Computed values

Cs3Np3ZrS8 in R-3m
functional: r²SCAN+rVV10
computed band gap E<sub>g</sub>: 0.13 eV

hexagonal WMoTe<sub>2</sub>S<sub>2</sub> in P-6m2, #187
functional: r²SCAN+rVV10
computed band gap E<sub>g</sub>: 0.00 eV

monoclinic SrAlSb<sub>2</sub> in C2/c, #15
functional: HSE
computed band gap E<sub>g</sub>: 0.89 eV

trigonal BaPtGeO<sub>6</sub> in P312, #149
functional: HSE
computed band gap E<sub>g</sub>: 0.95 eV

orthorhombic LaYIn<sub>2</sub> in Pmmm, #47
functional: r²SCAN
computed band gap E<sub>g</sub>: 0.00 eV

tetragonal VWSb in I4/mmm, #139
functional: r²SCAN+rVV10
computed band gap E<sub>g</sub>: 0.00 eV

Rb(O2)F2 in P-1
functional: HSE
computed band gap E<sub>g</sub>: 2.32 eV

Ra(OH)Br in Pnma
functional: HSE
computed band gap E<sub>g</sub>: 5.27 eV